DFT results

We ran mTASK on Au3Nb4 (P6/mmm) and found that its DOS within ~0.4 eV of E_F is 0.809 states/eV per atom.